Computed values

compound; system; method; remark; SOC-induced change in the optical effective mass (undoped host, rigid-band approximation, same electron concentration) [%]
MgZnO2 (Pmc21) with Ta on 6.25% of the Mg sites (1.3×10²¹ cm⁻³); ordered alloy, periodic array of neutral dopants, at the undoped r2SCAN lattice, site symmetry 1; DFT (r2SCAN); "the same calculation in HSE06 missed its lab check; another form is close in energy, and other methods may prefer it"; 0.0